Simulation summary

formula & space group & method & highest polar longitudinal frequency [cm-1] \\
\hline
GeAsS & Pnna & r²SCAN and r²SCAN+rVV10 & 415 \\